First-principles data

Q: What does rev-vdW-DF2 give for an adlayer of Cp on Si-terminated TiSi(210) (axes b < c < a) (1.95 nm² cell) (remark: the surface itself rearranges)?
A: The φ (coverage 3.1 nm⁻²) is 3.96 eV, the Bader net charge per adsorbed species (mean) at 3.1/nm² is -0.52 e, the φ (coverage 3.6 nm⁻²) is 4.22 eV, the Bader net charge per adsorbed species (mean) at 3.6/nm² is -0.52 e, the φ (coverage 4.1 nm⁻²) is 4.14 eV and the Bader net charge per adsorbed species (mean) at 4.1/nm² is -0.53 e.

Q: What does rev-vdW-DF2 give for an adlayer of Me-amd on Cu(111) (1.41 nm² cell, Me-amd: N,N'-dimethylacetamidinate)?
A: The φ (coverage 2.8 nm⁻²) is 3.02 eV, the Bader net charge per adsorbed species (mean) at 2.8/nm² is -0.51 e, the φ (coverage 3.5 nm⁻²) is 2.92 eV, the Bader net charge per adsorbed species (mean) at 3.5/nm² is -0.51 e, the φ (coverage 4.3 nm⁻²) is 2.58 eV and the Bader net charge per adsorbed species (mean) at 4.3/nm² is -0.53 e.

Q: What does rev-vdW-DF2 give for OH adlayer on the Pt(111) surface (1.29 nm² cell) (remark: at best metastable in rev-vdW-DF2; lies above a mixture of thinner and denser layers in rev-vdW-DF2)?
A: The φ (coverage 4.7 nm⁻²) is 6.14 eV and the Bader net charge per adsorbed species (mean) at 4.7/nm² is -0.35 e.

Q: What does RPBE on rescaled r2SCAN geometries give for a freestanding 1.05 nm (110) film of cubic RuAl (Pm-3m) (5 atomic layers, with 7.9 F atoms/nm² adsorbed in an ordered layer on the top face) (remark: this method missed its lab check on elements' work functions)?
A: The WF (avg. of top and bottom faces) is 4.82 eV.

Q: What does PBEsol on rescaled r2SCAN geometries give for a free-standing 0.76 nm thick (111) film of CoSi (P213) (12 atomic layers, unlike faces with the top one Co-terminated and cut 0.71 Å above the next Si layer) (remark: this method missed its lab check on elements' work functions)?
A: The WF (avg. of top and bottom faces) is 4.91 eV.

Task: estimate the rev-vdW-DF2 result for an adlayer of atomic H on Al/Cu-terminated θ-CuAl2(101) (1.41 nm² cell) (remark: lies above a mixture of thinner and denser layers in rev-vdW-DF2).
Answer: φ (coverage 8.5 nm⁻²) 4.32 eV and Bader net charge per adsorbed species (mean) at 8.5/nm² -0.59 e

Task: estimate the r2SCAN+rVV10 result for individual Mo atom on free-standing graphene with a pore-6 defect (six atoms of one ring removed), its 6 edge atoms each decorated with a single F (where it lands, in a periodic sheet of 72 atoms).
Answer: φ on the metal-atom side 3.76 eV

Q: What does r2SCAN+rVV10 give for a fully strained (unrelaxed in-plane) epitaxial Pd layer on Pt(110) (2 monolayers) (remark: the program warned about an electronic state; the slab's magnetism may be an artefact)?
A: The electronic work function (EWF) is 4.70 eV, the minimum first-layer–substrate Pt distance is 2.79 angstrom, the Bader charge q per atom, first atomic layer is 0.07 e, the top-layer spin magnetic moment per atom (Hirshfeld, absolute value) is 0.35 μ_B and the d-band center of the top layer relative to the Fermi level is -1.82 eV.